tetragonal ordered Ge0.25Si0.75 (space group I-42d) by HSE06 -> net magnetic moment μ 0.00 μB/atom